Computed values

Calculations on niobium ruthenium tungsten telluride (NbRuWTe6) in #4 with r2SCAN+rVV10 yield a ρ of 8.02 g/cm^3, an energy relative to competing phases of 52 meV per atom, an E_coh per atom of 4.40 eV atom⁻¹ and a Fermi-level density of states of 0.23 per eV per atom. Calculations on AgHg2InTe4 in I-4 with r2SCAN+rVV10 yield a ρ of 6.91 g/cm^3, an energy relative to competing phases of 3 meV per atom, an E_coh per atom of 2.41 eV atom⁻¹ and a Fermi-level density of states of 0.00 per eV per atom. Calculations on copper scandium oxide (CuScO) in #147 with r2SCAN yield a ρ of 5.20 g/cm^3, an energy relative to competing phases of 118 meV per atom, an E_coh per atom of 5.71 eV atom⁻¹ and a Fermi-level density of states of 0.30 per eV per atom. Calculations on silver ruthenium sulfide (AgRuS3) in #62 with r2SCAN+rVV10 yield a ρ of 5.95 g/cm^3, an energy relative to competing phases of 363 meV per atom, an E_coh per atom of 3.94 eV atom⁻¹ and a Fermi-level density of states of 0.64 per eV per atom. With r2SCAN+rVV10, we obtain for aluminum niobium molybdenum oxide (AlNbMoO7) in #198 (treated as non-magnetic) a ρ of 3.22 g/cm^3 and an E_coh per atom of 6.30 eV atom⁻¹. With r2SCAN, we obtain for CaFe4As12 skutterudite (treated as non-magnetic) a ρ of 6.80 g/cm^3, an E_coh per atom of 3.48 eV atom⁻¹ and a Fermi-level density of states of 1.156 per eV per atom. Calculations on Ga3Te4I in C2 with r2SCAN+rVV10 yield a ρ of 5.37 g/cm^3, an energy relative to competing phases of 44 meV per atom and an E_coh per atom of 2.95 eV atom⁻¹. With r2SCAN, we obtain for TiGeO4 in #13 a ρ of 5.27 g/cm^3 and an E_coh per atom of 5.86 eV atom⁻¹. Calculations on intermetallic CuZn in #198 with r2SCAN yield a ρ of 8.36 g/cm^3, an energy relative to competing phases of 62 meV per atom, an E_coh per atom of 2.73 eV atom⁻¹ and a Fermi-level density of states of 0.29 per eV per atom. Measurements on CuZn (zhanghengite, Pm-3m) find a density of 8.32 g/cm³ (calculated from X-ray cell). With r2SCAN, we obtain for lithium chromium nitride (Li27Cr4N16) in #8 a ρ of 2.34 g/cm^3 and an E_coh per atom of 3.54 eV atom⁻¹. With r2SCAN, we obtain for SrTcO3 in Cmc21 a ρ of 6.21 g/cm^3, an energy relative to competing phases of 12 meV per atom and an E_coh per atom of 5.73 eV atom⁻¹. With r2SCAN, we obtain for intermetallic MnFeGa2 in #139 a ρ of 7.73 g/cm^3, an energy relative to competing phases of 7 meV per atom, an E_coh per atom of 3.57 eV atom⁻¹ and a Fermi-level density of states of 0.51 per eV per atom.